{"formula": "N on O's site with added H near the interface of amorphous Al2O3 on amorphous InGaZnO4", "case": "0.6 Å into the amorphous InGaZnO4 from interface 2", "xc": "r2SCAN meta-GGA", "remark": "one site in one model; includes a wider rearrangement of the stack; an unsure charge correction; its depth differs with its charge; the passivant doesn't stay bonded at the defect; not checked against measurements", "binding energy relative to interstitial H 4.7 Å into amorphous InGaZnO4, bound positive, Fermi level at the amorphous InGaZnO4 valence band edge [eV]": -0.77}